{"formula": "La2SbSe", "sg": "R-3m", "xc": "PBEsol", "length of lattice vector a [angstrom]": 4.429, "unit-cell edge length c [angstrom]": 21.47, "crystallographic density Dx [g/cm^3]": 6.536, "⟨dNN⟩ [angstrom]": 3.097}